Simulation summary

r2SCAN gives BAs (F-43m) with a substitutional germanium concentration of 2.3×10²¹ cm⁻³ (6.25% of the arsenic sublattice) (periodically repeated neutral dopants, lattice constants fixed at the undoped r2SCAN values, no SOC) (remark: not checked against measurements) a relative band velocity at E$_F$ (doped/undoped, with the dopant-array band-folding correction) of 0.99, a retained spectral weight (unfolded band, Fermi surface) of 85 %, a proportion of the band's wavefunction weight on Ge sites at E = E$_F$ of 9.1 % and a contribution of the replaced host atom to the band at the Fermi surface before doping of 3.5 %.

RPBE on rescaled r2SCAN geometries predicts that a pair of substitutional titanium (replacing aluminum) and interstitial oxygen atoms in RuAl [Pm$\bar{3}$m] (CsCl structure, 108-atom host supercell) (remark: not checked against measurements; only an order of magnitude, with no vibrational entropy) has a common logarithm of the equilibrium pair formation constant at 100 °C (pairs over the product of unbound solutes, each normalised per host atom, at infinite dilution) of 4.2 and a common logarithm of the equilibrium pair formation constant at 400 °C (pairs over the product of unbound solutes, each normalised per host atom, at infinite dilution) of 2.6.

r2SCAN+rVV10 predicts that a gain peak (mostly the O-H stretch of hydrogen-bonded OH bonded to Si; the higher in wavenumber of 2 such) in the infrared difference spectrum (after less before, reacting groups only, field normal to the surface, 20 cm-1 line width) of the step O-HfCl3* + glycol → O-HfCl2(OCH2CH2OH)* + HCl (earlier: HfCl4 binds at O-H and loses Cl as HCl) on α-cristobalite SiO2(101) with 4.9 single silanols per nm² (1.6 nm² cell) (remark: not checked against measurements; the product may have lower forms) has an IR intensity gain per cell, expressed as a single line of equal peak height of 170 km/mol.

PBEsol on r2SCAN geometries predicts that vacancy-assisted Sc migration in HfC [Fm$\bar{3}$m] (occupying the Hf lattice site, associated with a missing Hf atom) (remark: the same calculation in r2SCAN missed its lab check; a lower path may be missing) has an activation energy of diffusion at a fixed vacancy concentration of 5.03 eV.

RPBE predicts that Ni replacing Si at the coincidence-lattice interface between Si-terminated CoSi$_2$(111) and β-Si$_3$N$_4$(0001) (area per solute 0.49 nm², supercell with 4:1 surface cells, rotation angle 0°, in-plane strains in Si$_3$N$_4$ of -1.2% and -1.2%) (remark: not checked against measurements; an idealized interface, with no sites tried inside the Si3N4; depends on the coverage, as the cell is narrow) has a segregation energy at the most stable site, relative to a substitutional site in bulk CoSi$_2$ (negative = favorable segregation) of -0.33 eV.

RPBE//rev-vdW-DF2 predicts that SiH2Cl2 adsorbed on Si-terminated Mo3Si(110) precovered with 17.0 O per nm² (1.35 nm² cell) (remark: the same calculation in rev-vdW-DF2 missed its lab check on clean surfaces; the surface itself rearranges; the layer rearranges into a lower form than its reference; it may split as it lands; an adsorbed state may be short-lived; the search may have missed a lower arrangement of the layer; may include a further rebuilding of the surface; it binds differently on the clean surface) has a ΔE$_{ads}$ relative to the clean surface (positive = weaker adsorption) of 0.91 eV.

r2SCAN predicts that Cl at a vacancy trap on the Mo sublattice of MoN [Pnma] (Cl with 5 Mo and 6 N neighbors, host N shifted to off-lattice positions) (remark: not checked against measurements; the small cell strains the interstitial, raising its energy) has an interstitial Cl–vacancy binding energy without zero-point correction (positive = attractive) of 2.12 eV and an E$_b$ of interstitial Cl to the vacancy (with ZPE, E$_b$ > 0 for attraction) of 2.13 eV.

one-shot HSE06 on r2SCAN+rVV10 orbitals and geometries predicts that a free-standing (10-10) film of 6 cation layers cut from wurtzite (P63mc) ZnO (2×1 cell, bare, doped with 1 Ca for Zn per 34 Å² cell, dopants in the outermost cation layer) (remark: the same calculation in r2SCAN+rVV10 missed its lab check) has a Ca segregation energy relative to the film centre, negative when favourable of -0.386 eV per Ca.

TASK gives an As vacancy near the interface of Al2O3 on cation-terminated In0.5Ga0.5As(001) (4.9 Å into the In0.5Ga0.5As from interface 1, the upper cation-terminated (001) face of In0.5Ga0.5As against Al2O3, at a site bonded to 2 Ga + 2 In) (remark: one site in one model; includes a wider rearrangement of the stack; not converged with the cell's size; the same calculation in HSE06 missed its lab check) an effective electron correlation energy, U_eff, of the defect in charge state +2 of -0.48 eV, an effective electron correlation energy, U_eff, of the defect in charge state +1 of 1.53 eV, an effective electron correlation energy, U_eff, of the defect in charge state 0 of -0.23 eV and an effective electron correlation energy, U_eff, of the defect in charge state -1 of 0.56 eV.

CCSD(T)//ωB97X-D3(BJ) predicts that gaseous Ni(MeCp)F (name: fluoro(methylcyclopentadienyl)nickel) (remark: not checked against measurements) has a vertical ionization potential of 8.57 eV, an adiabatic IE of 8.30 eV, a vertical electron affinity of 1.08 eV, an adiabatic EA of 1.18 eV and a vertical detachment energy of the anion of 1.95 eV.

r2SCAN molecular dynamics predicts that the recoil ejection of H from the surface of Si(100)-(2×1), with one H on each dimer atom, then modified (added HF: 0.8 per nm²) (kick along the outward normal to the H atom, which has 1 H-Si bond to the surface and lies 0.01 Å below the highest atom, 1.18 nm² cell at 0 K, one trajectory after a recoil of 3.705 eV) has an E$_⊥$(H) at t = 2.13 fs of 2.61 eV, an E$_⊥$(H) at t = 4.93 fs of 1.19 eV, an E$_⊥$(H) at t = 9.13 fs of 0.52 eV and an E$_⊥$(H) at t = 15.16 fs of 0.25 eV.

DD-PBE0 on HSE06 geometries gives a Sb substitutional on Ga in monoclinic Ga$_2$O$_3$ (charge +1, spin 1/2, on the Ga site with 6 O at a mean 2.00 Å, about Cs symmetry, nucleus: Sb with 6 O at 2.05 to 2.17 Å, part of the defect and with the most spin) (remark: this charge is never the stable one; the isotropic part lacks core polarization) an isotropic part of the ¹²¹Sb hyperfine tensor of 17178 MHz and an axial hyperfine parameter b of ¹²¹Sb (A∥ = A$_{iso}$ + 2b) of 8.48 MHz.